{"compound": "Y2Ni4AuAs3", "space_group": "#115", "method": "DFT (r2SCAN)", "reflectance (λ = 450 nm) [%]": 46, "reflectance (λ = 550 nm) [%]": 48, "reflectance (λ = 633 nm) [%]": 47, "reflectance (λ = 650 nm) [%]": 48}